DFT results

Formula  Theory  Remark  Transition level above valence band (+1/0) [eV]  Transition level below conduction band (+1/0) [eV]  Transition level relative to the vacuum level (+1/0) [eV]
Zr on Mo's site beside an adatom of H in free-standing monolayer 2H-MoSe2  dielectric-dependent range-separated hybrid r2SCAN  depends on the cell's size; the same atoms are lower as another defect; a charge is only barely stable; such values missed their lab check  0.11  2.32  -5.87